Computed values

PET-OMat-S (machine-learned potential) predicts that Li6CS (P-6m2) (remark: without LO-TO splitting) has a highest phonon wavenumber at q = 0 (without LO–TO splitting) of 561 cm^-1.